## ZrTiWTe6 (P-31m, #162)
r2SCAN+rVV10 results
enthalpy of formation: -0.6 eV atom⁻¹

## SrMgPd2Zn (I-4m2, #119)
PET-MAD-S 1.6 (machine-learned potential) results
enthalpy of formation: -0.6 eV atom⁻¹

## HgZn7S6Se2 (P3m1, #156)
PET-OMat-S (machine-learned potential) results
enthalpy of formation: -0.7 eV atom⁻¹

## B5PBi2Sb2 (I-4m2, #119)
SCAN results
remark: doubtful: it includes the strain energy of another functional's geometry
enthalpy of formation: 0.5 eV atom⁻¹

## Ba7Bi3O2 (I4/mmm)
optB88-vdW results
remark: doubtful: it includes the strain energy of another functional's geometry
enthalpy of formation: -1.7 eV atom⁻¹

## BaCa6 (R-3)
r²SCAN results
enthalpy of formation: 0.0 eV atom⁻¹

## GaScB2N4 (I-4m2, #119)
RPA@r2SCAN results
enthalpy of formation: -0.3 eV atom⁻¹

## Mg2KAlTe4 (I-42m, #121)
SevenNet-0 (machine-learned potential) results
remark: doubtful: it relaxed to a cell whose proportions differ from the given one's by over 8%
enthalpy of formation: -0.8 eV atom⁻¹